Simulation summary

| Compound | Symmetry | Case | Method | Theoretical HOMO-LUMO gap [eV] | net spin magnetisation per cell [Bohr magnetons] | Highest spin magnetic moment among all atomic sites [Bohr magnetons] |
|---|---|---|---|---|---|---|
| wolframite-type ScTaO4 | No. 13 | Pd on the Sc site, 1 in 4 | hybrid DFT (HSE06) | 1.512 | 1 | 0.644 |
| indium gallium aluminum nitride InGaAl2N4 | No. 112 | neutral vacancy on the Al sublattice (site 1 of 2), 32-atom cell | DSH | 1.116 | 3 | 0.609 |